First-principles data

When an In atom (bonded to 5 O at 2.04 to 2.20 Å) in a-InGaO (In:Ga = 3:1) (defect-free, quenched sample 6) is calculated with r²SCAN (remark: such values missed their lab check, which had only other elements; a learned potential made the glass), the C_Q (e²qQ/h) of ¹¹⁵In is 283 MHz and the EFG tensor asymmetry is 0.80.
We ran PBEsol on rescaled r²SCAN geometries on a free-standing (100) slab, 1.07 nm thick, of Al2Sc (Fd-3m) (11 atomic layers, both faces Al-terminated, 300 K, current along the less conductive in-plane <110> axis) (remark: not checked against measurements) and found that its ballistic conductance per unit width is 5.10 G₀/nm, its area-normalized ballistic conductance is 0.370 ×10¹⁵ S/m², its bulk-normalized ballistic conductance per area is 0.680 and its relative conductivity σ/σ_bulk (constant-τ approximation, same τ for both) is 0.415.
When the aqueous cleavage of the Si-O bond of Si(OSiH3)(OH)2-OH (a cluster model of SiO2) by HO2⁻ (keeping its O-O bond) (3 further explicit waters, etchant at 1 mol/L, associative path) is calculated with B3LYP-D4/C-PCM (remark: this method missed its lab check), the free energy rise between the two structures that determine the ωB97M-V barrier (25 °C) is 85.8 kJ mol⁻¹.
We ran DD-PBE0 on HSE06 geometries on germanium incorporated on the yttrium sublattice in cubic Y2O3 (Ia-3) (charge 0, spin 1/2, on the Y site with 6 O at a mean 2.28 Å, about C3 symmetry, nucleus: Y with 6 O at 2.24 to 2.35 Å, 3.79 Å from the atom with the most spin, mean of 3 alike) (remark: this charge is never the stable one; the isotropic part lacks core polarization) and found that its ⁸⁹Y Fermi contact coupling a_iso is -5.36 MHz and its ⁸⁹Y dipolar hyperfine coupling constant T (A∥ = A_iso + 2T) is -0.61 MHz.